{"compound": "Na2CdCl4", "space_group": "Pbam", "system": "(010) surface, 17.7 Å film", "method": "GGA-PBE", "remark": "doubtful: it includes the strain energy of another functional's geometry", "surface energy per unit area [J/m²]": 0.18}
{"compound": "SnPtS4", "space_group": "P2/m", "method": "PBE+D3(BJ)", "average interlayer distance d [Å]": 5.283}